{"formula": "silicon (100) surface (2×1) whose dimers each carry one hydrogen atom and one OH group, with all the groups on the same side of the row", "case": "surface O atom (bonded to Si, and to Si of the adsorbate; level with the adsorbate-free surface's top heavy atom) beside the adsorbed product of the step O-H* + SiMe3(NMe2) → O-SiMe3* + HNMe2, surface concentration Γ = 0.85 nm⁻²", "xc": "r²SCAN on r²SCAN+rVV10 geometries", "remark": "the product may have lower forms", "Bader charge on O in the ground state [e]": -1.66, "Bader charge on O in the core-hole state, including the charge of the hole [e]": -0.97}
{"formula": "reaction of HF with SiH(OH)2–GeH3 (model compound for SiGe) that cleaves the Si–Ge linkage in aqueous solution", "case": "explicit solvation by 3 further H2O, 1 mol dm⁻³ etchant, by an associative mechanism", "xc": "DLPNO-CCSD(T)/CBS//B3LYP-D4 plus ωB97M-V/SMD solvation", "remark": "this method missed its lab check; the change with temperature is unreliable; ωB97M-V's barriers for Ge and SiGe are far above those from measured etch rates", "log10(k_Eyring/s⁻¹) per bond at 80 °C with 1 mol/L etchant": 1.6}
{"formula": "gaseous RhCp(CO)", "case": "name: carbonyl(cyclopentadienyl)rhodium", "xc": "PBE0-D3(BJ)//ωB97X-D3(BJ)", "remark": "not checked against measurements; a ground state's spin is unsure", "IE_v [eV]": 6.93, "ionization energy (adiabatic) [eV]": 6.76, "electron affinity (vertical) [eV]": 1.15, "adiabatic electron affinity EA_ad [eV]": 1.51}
{"formula": "the hcp Ru(0001) / Rh2Si-terminated MnP-type RhSi(101) junction", "case": "listed from the bottom up, matched at 12:3 surface cells, strained by up to 2.1%, close-packed rows parallel", "xc": "r2SCAN", "remark": "an idealized interface", "interface plane spacing, Ru (lower) / RhSi (upper) [angstrom]": 2.44, "shortest Ru-Si distance between the lower Ru and the upper RhSi [angstrom]": 2.33, "shortest Ru-Rh distance between the lower Ru and the upper RhSi [angstrom]": 2.66}
{"formula": "gaseous MoCp2Me2", "case": "name: bis(cyclopentadienyl)dimethylmolybdenum", "xc": "r²SCAN-D4//ωB97X-D3(BJ)", "remark": "not checked against measurements", "IE_v [eV]": 5.97, "ionization energy (adiabatic) [eV]": 5.73, "adiabatic electron affinity EA_ad [eV]": 0.24, "E(neutral) − E(anion) at the anion's equilibrium geometry [eV]": 0.94}
{"formula": "CH2CO* + O* -> CHCO* + OH* on Pt (111)", "xc": "r²SCAN+rVV10//rev-vdW-DF2", "remark": "not checked against measurements", "energy change of the surface reaction, each species adsorbed on its own [eV]": -0.03}
{"formula": "the reaction SiCl(CH3)3* → Si(CH3)3* + Cl* on Mo(110)", "xc": "harmonic transition-state theory on optB88-vdW//rev-vdW-DF2", "remark": "the same calculation in rev-vdW-DF2 missed its lab check on barriers", "log10 of the forward rate constant in s⁻¹ at 200 °C": 7.7, "log10 of the forward rate constant in s⁻¹ at 300 °C": 8.5, "log10 of the forward rate constant in s⁻¹ at 400 °C": 9.1, "log₁₀(k_−1/s⁻¹), reverse step, per site with θ = 1 for each reacting adsorbate, T = 300 °C": -2.9, "log10 γ at 300 °C, γ = reaction probability per gas-surface collision": -1.1}
{"formula": "neutral Ne atom interacting with a neutral Rb atom in vacuum", "case": "zero of energy at infinitely separated atoms, lowest electronic state obtained", "xc": "scalar-relativistic PBE0", "remark": "not checked against measurements", "E_int at R = 0.5 Å [eV]": 781.1, "E_int at R = 0.6 Å [eV]": 459.5, "E_int at R = 0.7 Å [eV]": 271.5, "E_int at R = 0.8 Å [eV]": 163.2, "E_int at R = 0.9 Å [eV]": 102.3, "E_int at R = 1 Å [eV]": 67.35}
{"formula": "bond cleavage in SiBrN(CH3)2* to yield N(CH3)2* and SiBr* on the Si-terminated TiSi(210) slab (bulk cell with b < c < a)", "xc": "optB88-vdW//rev-vdW-DF2", "remark": "not checked against measurements", "energy change of the surface reaction, each species adsorbed on its own [eV]": 0.54}
{"formula": "dissociative electron ionisation of isolated Bi(SH)3 (products: Bi(SH)2, SH⁺, 2 e⁻)", "xc": "B2GP-PLYP-D3(BJ)//ωB97X-D3(BJ)", "remark": "not checked against measurements", "0 K thermochemical threshold energy [eV]": 12.60}
{"formula": "fcc Cu(111)/N-terminated NaCl-type TiN(111) (15 atomic layers)/fcc Cu(111) stack", "case": "layers given from bottom to top, coincidence supercell of 13:9:13 surface cells, strain ≤ 1%, close-packed directions rotated by 14° then 14° from one crystal to the next, both leads in the same orientation", "xc": "PBEsol", "remark": "the same calculation in r2SCAN missed its lab check; an idealized interface", "interfacial adhesion energy of the top Cu on TiN [J/m2]": 2.17}
{"formula": "α-cristobalite SiO2(101) terminated by 4.9 non-geminal single silanol groups per nm²", "case": "reaction O-SiMe2(NMe2)* + O3 → O-SiMe(NMe2)(CH2-OOOH)* (oxidant's insertion; following O-H* + SiMe2(NMe2)2 → O-SiMe2(NMe2)* + HNMe2; the grafted Si is bonded to one O of the surface), 1.63 nm² surface cell", "xc": "transition-state theory on HSE06-D3(BJ)//r²SCAN+rVV10", "remark": "not checked against measurements; an electron probably moves on adsorption; one determinant describes ozone poorly; the surface has already gained unpaired spins", "log₁₀ of the first-order rate constant for reaction from the adsorbed state, in s⁻¹, at 100 °C": 4.5, "log₁₀ of the first-order rate constant for reaction from the adsorbed state, in s⁻¹, at 200 °C": 6.4, "log₁₀ of the first-order rate constant for reaction from the adsorbed state, in s⁻¹, at 300 °C": 7.6}